DFT results

Br6CaCsSb in P312, No. 149 was studied in LDA, where its mean electronic relative permittivity equals 3.607, its long-wavelength refractive index (mean over directions) equals 1.899 and its birefringence (extraordinary less ordinary index) equals -0.121.

Within GGA-PBEsol, CIn2OZr4 in P-3m1, No. 164 is found to have a lowest optical phonon at the zone centre (negative if imaginary) of 63.20 cm⁻¹, a resistivity from phonons at 300 K (in the basal plane) of 46.33 μΩ cm, a resistivity from phonons at 300 K (along c) of 162.0 μΩ cm, an electron-phonon coupling constant λ of 0.757 and an electrons' mean free path at 300 K of 5.774 nm.

Within GGA-PBEsol, AuSiY in P-6m2, No. 187 is found to have a bulk modulus of 95 GPa.

Hg4SSeTe2 in P3m1 was studied in PET-MAD-S 1.6 (machine-learned potential), where its lowest optical phonon at the zone centre (negative if imaginary) equals 14.68 cm⁻¹.

Within GGA-PBEsol, SScTi in P4/nmm, No. 129 is found to have a density of states within about 0.2 eV of the Fermi level of 0.960 states/eV per atom, a spin polarisation near the Fermi level of -18.25 %, a shear modulus (Hill average) of 55.97 GPa, a Young's modulus (Hill average) of 142.6 GPa, an elastic constant C11 of 159.5 GPa and an elastic constant C12 of 116.6 GPa.

Ag3Cl2I2Na in C2, No. 5 was studied in GGA-PBEsol (remark: without LO-TO splitting), where its highest zone-center phonon frequency equals 223 cm-1.

Within EAM (force field), Au4Ni3Pt in R-3m, No. 166 is found to have a bulk modulus of 165 GPa.

Pd2Ta5 in I4/mmm, No. 139 was studied in MACE-MPA-0 (machine-learned potential), where its bulk modulus equals 198 GPa.

Within PET-OMAD-S (machine-learned potential), Y3Lu3WO12 in R3 is found to have a transverse speed of sound in a polycrystal of 2.866 km/s and an elastic Debye temperature of 404.0 K.

Within r²SCAN, Ge2SnTe6 in C2/c, No. 15 is found to have a formation energy of -0.04 eV/atom.

AlAs2Ga3P2 in R3m, No. 160 (+3% (11-20) biaxial strain, out-of-plane dimension fixed) was studied in DD-r2SCANH, where its calculated band gap equals 1.57 eV.

Fe3La2Si6Y in C2/m, No. 12 was studied in SG4, where its volume equals 17.1 Å³/atom.

Within DD-RSH-CAM, Br6MgTh in C2/m, No. 12 is found to have a calculated smallest direct gap of 5.892 eV.

Within r²SCAN, Cu2La2Sn in Immm, No. 71 is found to have an electron-phonon coupling constant λ of 0.562 and an electrons' mean free path at 300 K of 3.615 nm.

Nb5Ta2 in R-3m, No. 166 was studied in LDA, where its volume equals 17.1 Å³/atom.

LaO2Y in R-3m, No. 166 (under 4.5 GPa pressure) was studied in GGA-PBEsol (remark: without LO-TO splitting), where its highest zone-center phonon frequency equals 591 cm-1.

Within MACE-MPA-0 (machine-learned potential), Mo10TaTi in C2/m, No. 12 is found to have a shear modulus (Hill average) of 107.0 GPa, a Young's modulus (Hill average) of 286.1 GPa, a highest zone-centre vibration of the computed cell of 267.0 cm⁻¹, an energy of mixing from TiMo5 and TaMo5 in the Cmmm structure of -2.113 meV/atom, a Poisson's ratio (Hill average) of 0.337 and a longitudinal speed of sound in a polycrystal of 6.487 km/s.

Within r²SCAN, CdRh5 in P4/mmm, No. 123 (uniaxial strain ε = -1.2% along [110]) (remark: without LO-TO splitting) is found to have a highest zone-center phonon frequency of 234 cm-1.

HfN2Sn3Zr4 in Fmmm, No. 69 was studied in GGA-PBEsol (remark: without LO-TO splitting), where its highest zone-center phonon frequency equals 568 cm-1.

MgAu2Zn in P4/mmm was studied in GGA-PBEsol (remark: doubtful), where its mean Fermi velocity equals 13.19 10⁵ m/s.

Within GGA-PBEsol, CrF6Zn in R-3, No. 148 (uniaxial strain ε = +2.4% along [0001]) is found to have a largest spin moment on one atom of 1.714 μB, an energy relative to the unstrained cell of 1.439 meV/atom and a uniaxial stress, positive in tension of 1.642 GPa.

Within GGA-PBEsol, MgNiPtZn in I-4m2, No. 119 is found to have a formation energy of -0.47 eV/atom.

ordered Mo0.5W0.5Fe4 in Cmmm, No. 65 was studied in r2SCAN+rVV10, where its volume equals 12.2 Å³/atom.

Within HSE06+D3(BJ), ordered WS1.25Se0.75 in P3m1, No. 156 (under 0.5 GPa pressure) is found to have a calculated smallest direct gap of 1.281 eV.